1. ordered CdSn0.5Si0.5As2 (I-4): r2SCAN+D3(BJ) (remark: doubtful: it includes the strain energy of another functional's geometry) energy of mixing from CdSiAs2 and CdSnAs2 in the I-42d structure 2.858 meV/atom